ScMnGe [I4/mmm] was studied in SevenNet-l3i5 (machine-learned potential), where its ΔEf equals -0.6 eV/atom.
Cu₂ScInS₄ [P222₁, no. 17] was studied in DFT-HSE06, where its ΔEf equals -1.0 eV/atom.
Within vdW-DF3-opt1, ScRh₄In₃ [R-3m, no. 166] is found to have a ΔEf of -0.7 eV/atom.
Pb₂FeTaO₆ [Pmm2, no. 25] was studied in SCAN+rVV10 (remark: not the ground state), where its ΔEf equals -2.1 eV/atom.
Within DFT-r2SCAN, ordered Hf₀.₂₅Zr₀.₇₅P [P-3m1, no. 164] is found to have a ΔEf of -1.5 eV/atom.
LuSbO₄ [I4₁/amd, no. 141] was studied in SCAN, where its ΔEf equals -2.4 eV/atom.
Within N12, Si5Ge2Sn3 [Imm2] is found to have a ΔEf of 0.1 eV/atom.
Within OFR2, U₂SbN₂ [P-3m1, no. 164] is found to have a ΔEf of -1.3 eV/atom.
Within DFT-PBEsol, ScPbIO₆ [P312, no. 149] is found to have a ΔEf of -1.6 eV/atom.
Au₂CuBi [Fm-3m, no. 225] was studied in PBEsol+D3 (remark: doubtful: it includes the strain energy of another functional's geometry), where its ΔEf equals 0.1 eV/atom.
Within DFT-r2SCAN, ordered GaSb₀.₂₅As₀.₇₅ [Cmc2₁, no. 36] is found to have a ΔEf of -0.4 eV/atom.
LuRhH₆ [R-3m, no. 166] was studied in TPSS, where its ΔEf equals -0.3 eV/atom.
Within MACE-MPA-0 (machine-learned potential), CaLa₂O₄ [Fd-3m, no. 227] is found to have a ΔEf of -3.4 eV/atom.
Within DFT-r2SCAN, Sc₄Ge₂N [I4/mmm, no. 139] is found to have a ΔEf of -1.2 eV/atom.
Cs₂GeF₂Br₂Cl₂ [Fmmm, no. 69] was studied in PET-MAD-S 1.6 (machine-learned potential), where its ΔEf equals -2.0 eV/atom.
Within SevenNet-0 (machine-learned potential), a sheet of BiOBr is found to have a ΔEf of -1.2 eV/atom.